Calculated properties

formula	space group	case	method	remark	enthalpy of formation [eV atom⁻¹]	measured
Al2GaY2N5	#160	-	DFT-LDA	-	-1.4	-
Cr6ReO12	R-3	-	PBE+U	-	-2.2	-
TlSr	#221	-	r²SCAN	-	-0.5	-
Mg4GeSnO8	P2/m	-	r²SCAN	-	-2.5	-
MoSeTe	#186	-	PET-OMat-S+D3(BJ) (machine-learned potential)	-	-0.5	-
CoFe	Amm2	-	optB88-vdW	-	0.0	-
GaIn4Sb3As2	#44	-	GGA-PBEsol	-	-0.1	-
Ir4GeSi	#187	-	PET-OMat-S (machine-learned potential)	-	-0.1	-
BiNaTe2	#141	-	r²SCAN	-	-0.6	-
CaC2 (calcium carbide)	#2	P-1 configuration 2 prior to optimization	r²SCAN	doubtful: it includes the strain energy of another functional's geometry	-0.2	CaC2 (C11, I4/mmm): formation enthalpy -59.8 kJ/mol (298 K)
Al2PSb	#115	-	GGA-PBEsol	-	-0.3	-
zinc-blende ZnSe	F-43m	-	r²SCAN	doubtful: it includes the strain energy of another functional's geometry	-0.8	formation enthalpy -163.2 kJ/mol (zincblende, 300 K)
MoZrSiGe	#123	-	PW91	doubtful: it includes the strain energy of another functional's geometry	-0.2	-
chalcopyrite copper aluminum diselenide	-	-	GGA-PBEsol	-	-0.6	-
IrTe2 (iridium ditelluride)	#12	-	r2SCAN+rVV10	doubtful: it includes the strain energy of another functional's geometry	-0.4	-
Al2LuYO6	#146	-	GGA-PBEsol	-	-3.2	-
WMo3S3Te5	Cm	-	DFT-LDA	doubtful: it includes the strain energy of another functional's geometry	-0.5	-
In2GaAlN4	P3m1	-	GGA-PBE	-	-0.3	-
Pb6SeS2Te3	#157	-	GGA-PBE	-	-0.4	-
Ga5BN4As2	P3m1	-	DFT-LDA	doubtful: it includes the strain energy of another functional's geometry	-0.4	-
Li2AgSn	F-43m	-	DFT-LDA	-	-0.4	-
TiCoPt2Al2	Amm2	-	PET-OMat-S (machine-learned potential)	-	-0.8	-
WSi3O8	#12	-	GGA-PBEsol	doubtful: it includes the strain energy of another functional's geometry	-2.3	-
Al2GaP2Sb	#156	-	DFT-LDA	-	-0.3	-
Ge3C2	#44	-	SevenNet-0 (machine-learned potential)	doubtful: it includes the strain energy of another functional's geometry	0.7	-
SnCdS2	#99	-	rVV10	-	-0.4	-
Zn3Hg2S4Se	#160	-	GGA-PBEsol	-	-0.5	-
TiSSe	P3m1	-	PBE+D3(BJ)	-	-1.3	-
SnSiO4	#166	-	GGA-PBEsol	-	-2.0	-
Mo3TaN4	#164	-	GGA-PBE	-	-0.5	-
Ge6SSe2Te3	C2/m	-	rev-vdW-DF2	doubtful: it includes the strain energy of another functional's geometry	-0.2	-
PbAgPtMn	#215	-	SevenNet-0 (machine-learned potential)	-	0.1	-